Calculated properties

gaseous NbF4(NCO)⁺ (doublet, cation of: tetrafluoro(isocyanato)niobium) was studied in ωB97X-D3(BJ), where its niobium–fluorine distance (centre to ligand) equals 1.800 Å, its distance between Nb and N equals 2.312 Å, its smallest F–Nb–F bond angle equals 98 °, its maximum F–Nb–F valence angle equals 120 °, its minimum F-Nb-N angle equals 79 ° and its largest fluorine–niobium–nitrogen bond angle equals 176 °.

Within ωB97X-D3(BJ), the first-order saddle point on the gas-phase ligand-exchange pathway from NbF5 + SiH2I2 to NbF4I + SiH2FI (on the singlet potential energy surface) is found to have a Nb-F distance (breaking bond) of 2.13 Å, a MBO(Nb–F) for the breaking bond of 0.33, a Si-I distance (breaking bond) of 2.75 Å, a MBO(Si–I) for the breaking bond of 0.59, a length of the developing niobium–iodine bond of 2.80 Å and a Mayer bond order (MBO) of the Nb–I bond being formed of 0.76.